Ag1 La1 (Pnma) | DFT (r2SCAN) | magnetic moment: 0.00 μB per atom
ordered Ba1.5Sr0.5MgSi2O7 (Cm) | DFT (r2SCAN) | cell volume per atom: 14.9 Å^3/atom
K2SnSe3 (P21/c) | DFT (r2SCAN) | D_calc: 3.39 g/cm^3 | formation energy with respect to competing phases: -7 meV/atom | cohesion energy: 3.14 eV/atom [measured: K2SnSe3 (triclinic, P-1): density = 3.53 g/cm³ (single crystal, calculated from X-ray cell)]
Au1 Sb1 Te1 (C2/c) | r2SCAN+rVV10 | cell volume per atom: 27.2 Å^3/atom
ordered In0.5Ga0.5Bi(110) slab (I-42d) | r2SCAN+rVV10 | workfunction: 4.18 eV
Fe1 Pd6 Ta1 (P4/mmm) | DFT (r2SCAN) | calculated VBM–CBM gap: 0.00 eV
Cl9 N1 W2 (P21/c), Li(i) center | the study of a defect (r2SCAN+rVV10, against HSE06's band edges, with one trapped carrier's self-interaction removed) | E_form (mid-gap Fermi level, growth conditions favoring the defect): -0.44 eV | midgap interstitial formation energy E_form relative to the elemental phase: -3.75 eV
Be1 Cd1 S2 (I-42d) | DFT (r2SCAN) | shear modulus of elasticity: 35 GPa | Young's modulus of elasticity: 91 GPa
HgPb4 (R-3m) | DFT (r2SCAN) | cell volume per atom: 30.0 Å^3/atom
Mo1 O36 Zn35 (P3m1) | DFT (r2SCAN) (remark: the magnetic order is undecided) | magnetic moment: 0.03 μB per atom
Ba6 In7 O16(110) slab (I-43d) | DFT (r2SCAN) | surface energy σ: 0.67 J/m2
Ga1 Rh1 Y2 (P21/m) | DFT (r2SCAN) | formation energy from the elements: -0.78 eV/atom
RbPaO3 (Pm-3m) | DD-r2SCANH with spin-orbit coupling | excess of the smallest direct bandgap over the fundamental bandgap at the DD-r2SCANH level: 0.48 eV
Mo1 Ta2(103) slab (I4/mmm) | r2SCAN+rVV10 | surface energy σ: 3.09 J/m2
Tl4Au6Se5 (P-62c) | r2SCANh | formation energy from the elements: -0.28 eV/atom
Mn3Co20B6 (Fm-3m) | DFT (r2SCAN) | E_surf for the lowest-energy termination of the most easily formed face: 2.30 J/m2